First-principles data

compound	system	theory	remark	result
MgCp2 adsorbed on Si(111), with one CH3 on each top Si atom	non-dissociative adsorption, θ = 0.87 nm⁻²	rev-vdW-DF2//r2SCAN+rVV10	not checked against measurements	adsorption energy (negative if bound) -0.33 eV
SiCl$_{4}$ adsorbed on the α-quartz SiO$_{2}$(0001) surface bearing 9.7 F atoms per nm²	non-dissociative adsorption, θ = 0.70 nm⁻²	rev-vdW-DF2//r2SCAN+rVV10	not checked against measurements	adsorption energy (negative if bound) -0.24 eV
ClF$_{3}$ on the monoclinic HfO$_{2}$($\bar{1}$11) facet, hydroxylated with 2.3 terminal and 2.3 bridging OH per nm² and carrying 2.3 H$_{2}$O per nm²	non-dissociative adsorption, θ = 0.76 nm⁻²	rev-vdW-DF2//r2SCAN+rVV10	not checked against measurements; partly dissociated, with a bond stretched by over 18%	adsorption energy (negative if bound) -1.63 eV
atomic N adsorbed on amorphous Al2O3 with 7.2 F per nm²	coverage 0.90 per nm²	RPBE-D3//r2SCAN+rVV10	not checked against measurements; one small patch, and a learned potential made the glass; the surface is metastable, as it has a lower form; a bond of the surface opens	adsorption energy (negative if bound) -2.11 eV; adsorption energy (against half a free N2 molecule) 2.95 eV